DFT results

Sb substituting for Si at the B20 CoSi(001)/O-terminated α-quartz SiO2(0001) coincidence interface, solute at the most compressed of the Si sites, 1.54 nm² of interface per solute, matching 8:7 surface unit cells, rotated 0°, SiO2 at 2.9% and 1.8% strain by r2SCAN meta-GGA (remark: not checked against measurements; an idealized interface, with no sites tried inside the SiO2; the partner has distorted; the host has moments that may be an artifact; the interface was relaxed in a higher electronic state) → segregation energy from a substitutional site in bulk CoSi (negative if bound) -0.48 eV
Al replacing Si at the coincidence heterointerface of CoSi(001) in the B20 structure and the Ti-terminated (111) face of TiN, solute at the most open of the Si sites, 1.15 nm² of interface per solute, matching 6:15 surface unit cells, rotated 0°, TiN at 1.5% and -2.4% strain by r2SCAN meta-GGA (remark: not checked against measurements; an idealized interface, with no sites tried inside the TiN; the host has moments that may be an artifact; the interface was relaxed in a higher electronic state) → segregation energy from a substitutional site in bulk CoSi (negative if bound) -0.17 eV